First-principles data

dimagnesium tricarbide(010) surface (C2/m), 14.0 Å film
functional: N12
surface energy γ: 0.69 J/m2

Zr2TiS6, neutral S vacancy (next to 1 Ti and 2 Zr) in a sheet, 27-atom cell
functional: r2SCAN meta-GGA
work function: 5.31 eV

Ca2PtAu (Fm-3m), Y substitutional on Ca, 1 in 16
functional: r2SCAN meta-GGA
a: 7.070 Å
average distance from the impurity site to the 8 nearest atoms: 2.976 Å
relative change in volume per atom: 0.115 %

CaInVF6 (P312), neutral Xe interstitial, 27-atom cell
functional: HSE06 hybrid DFT
remark: doubtful
calculated maximum bandgap in the neighbourhood of the Fermi energy: 2.849 eV

VRh2Ga (P4/mmm), neutral antisite Ga on the Rh sublattice, 32-atom cell
functional: DFT (PBEsol)
DOS within ~0.4 eV of EF: 0.640 states/eV per atom

ordered Ta0.5Nb0.5W0.5Mo0.5 (Cmm2)
functional: r2SCAN+SOC
DOS within ~0.4 eV of EF: 0.676 states/eV per atom

FePt2Ni5 (Cmmm), neutral O interstitial, 32-atom cell, from the pure elements
functional: DFT (PBEsol)
E_f: -0.18 eV

KAg3ZrSeS3 (R3m)
functional: MS-PBEl
conduction-band effective mass: 0.32 mₑ

CaMgLa2(110) surface (P4/mmm), 11.3 Å film
functional: DFT (PBEsol)
work function: 3.00 eV

PtCuGa4(101) surface (P4/mmm), 10.1 Å film
functional: HISS+SOC
DOS within ~0.2 eV of EF: 0.292 states/eV per atom

Al4PAs3 (P3m1), Se substituting for As (site 2 of 3), 1 in 12
functional: r2SCAN meta-GGA
calculated maximum bandgap in the neighbourhood of the Fermi energy: 1.867 eV
calculated ε(lowest unoccupied) − ε(highest occupied): 0.000 eV

AgNCO (P21/m), H substitutional on O, 1 in 8
functional: MACE-MPA-0+D3(BJ) (machine-learned potential)
remark: doubtful: it relaxed to a cell whose proportions differ from the given one's by over 8%
substitution energy E_sub: 0.25 eV

M-YTaO4 (C2/c), (110) surface, 9.5 Å film
functional: r2SCAN meta-GGA
surface energy γ: 1.24 J/m2

NbTi5Si6 (Immm), neutral antisite Nb on the Ti sublattice (site 1 of 3), 24-atom cell, from the pure elements
functional: MACE-MPA-0 (machine-learned potential)
E_f: 0.21 eV

YSc2Pd3(110) surface (P4/mmm), 4.7 Å film
functional: HSEsol
DOS within ~0.2 eV of EF: 0.504 states/eV per atom

NiLi6 (C2/m)
functional: PET-OMat-S (machine-learned potential)
V/N: 15.8 Å3/atom